At the B2GP-PLYP-D3(BJ)//ωB97X-D3(BJ) level, the gas-phase dissociative ionization e⁻ + MnCp(CO)(PF3) → MnCp(CO)⁺ + PF3 + 2 e⁻ (remark: not checked against measurements; a ground state's spin is unsure; spin-contaminated) shows a 0 K thermochemical limit for the reaction of 7.40 eV.
At the CCSD(T)//ωB97X-D3(BJ) level, the gas-phase dissociative ionization e⁻ + Ir(Me-amd) → Ir⁺ + Me-amd + 2 e⁻ (Me-amd: N,N'-dimethylacetamidinato) (remark: not checked against measurements; a large triples correction; includes a large, rough spin-orbit shift; a ground state's spin is unsure) shows a 0 K thermochemical limit for the reaction of 11.85 eV.
At the r2SCAN-D4//ωB97X-D3(BJ) level, the gas-phase dissociative ionization e⁻ + SbCl2(OiPr) → SbCl2 + OiPr⁺ (rearranged) + 2 e⁻ (remark: not checked against measurements) shows a 0 K thermochemical limit for the reaction of 8.71 eV.
At the ωB97M-V//ωB97X-D3(BJ) level, the gas-phase ion-pair formation e⁻ + WF5(NiPr2) → WF5⁻ + NiPr2⁺ (rearranged) + e⁻ (remark: not checked against measurements) shows a 0 K thermochemical limit for the reaction of 5.15 eV.
At the CCSD(T)//ωB97X-D3(BJ) level, the gas-phase dissociative electron attachment e⁻ + PdCp(NH2) → PdCp⁻ (rearranged) + NH2 (remark: not checked against measurements; some of this molecule's thresholds have a large triples correction) shows a 0 K thermochemical limit for the reaction of 1.12 eV.
According to B2GP-PLYP-D3(BJ)//ωB97X-D3(BJ), non-attaching electron-impact ion-pair formation Mo(CO)5(thf) → Mo(CO)5⁻ + THF⁺ in the gas phase (thf: tetrahydrofuran) (remark: not checked against measurements) has a 0 K thermochemical limit for the reaction of 8.62 eV.
According to ωB97M-V//ωB97X-D3(BJ), the gas-phase dissociative ionization e⁻ + CoCp(C4H6) → Co(C4H6)⁺ + Cp + 2 e⁻ (ligand: butadiene) (remark: not checked against measurements) has a 0 K thermochemical limit for the reaction of 9.98 eV.
According to CCSD(T)//ωB97X-D3(BJ), the gas-phase dissociative ionization e⁻ + SeH(OSiMe3) → SeH⁺ + OSiMe3 + 2 e⁻ (remark: not checked against measurements) has a 0 K thermochemical limit for the reaction of 12.49 eV.
At the CCSD(T)//ωB97X-D3(BJ) level, the gas-phase dissociative electron attachment e⁻ + SbCl2(NEtMe) → SbCl2 + NEtMe⁻ (remark: not checked against measurements) shows a 0 K thermochemical limit for the reaction of 1.84 eV.
According to B2GP-PLYP-D3(BJ)//ωB97X-D3(BJ), the gas-phase dissociative electron attachment e⁻ + FeCpEt(CO)2 → FeEt(CO)2⁻ (rearranged) + Cp (remark: not checked against measurements; the double hybrid and the other functionals disagree) has a 0 K thermochemical limit for the reaction of 3.39 eV.
According to CCSD(T)//ωB97X-D3(BJ), the gas-phase ion-pair formation e⁻ + CuCl(NMe3) → Cu(NMe3)⁺ + Cl⁻ + e⁻ (remark: not checked against measurements) has a 0 K thermochemical limit for the reaction of 7.07 eV.
At the B2GP-PLYP-D3(BJ)//ωB97X-D3(BJ) level, the gas-phase ion-pair formation e⁻ + Me2S → SMe⁺ (rearranged) + CH3⁻ + e⁻ (parent molecule: dimethyl sulfide) (remark: not checked against measurements) shows a 0 K thermochemical limit for the reaction of 10.94 eV.
According to PBE0-D3(BJ)//ωB97X-D3(BJ), the gas-phase ion-pair formation e⁻ + Ti(C5Me5)H3 → Ti(C5Me5)H2⁺ + H⁻ + e⁻ (remark: not checked against measurements) has a 0 K thermochemical limit for the reaction of 8.14 eV.
According to B2GP-PLYP-D3(BJ)//ωB97X-D3(BJ), the gas-phase dissociative ionization e⁻ + RuH(iPr-amd)(CO)2 → RuH(iPr-amd)(CO) + CO⁺ + 2 e⁻ (iPr-amd: N,N'-diisopropylacetamidinato) (remark: not checked against measurements) has a 0 K thermochemical limit for the reaction of 16.51 eV.
At the ωB97M-V//ωB97X-D3(BJ) level, the gas-phase dissociative ionization e⁻ + Y(NH2)(OiPr)2 → Y(OiPr)2 + NH2⁺ + 2 e⁻ (remark: not checked against measurements) shows a 0 K thermochemical limit for the reaction of 15.21 eV.
At the PBE0-D3(BJ)//ωB97X-D3(BJ) level, the gas-phase ion-pair formation e⁻ + SnH3(hmds) → SnH3⁻ + hmds⁺ (rearranged) + e⁻ (hmds: bis(trimethylsilyl)amido) (remark: not checked against measurements) shows a 0 K thermochemical limit for the reaction of 7.07 eV.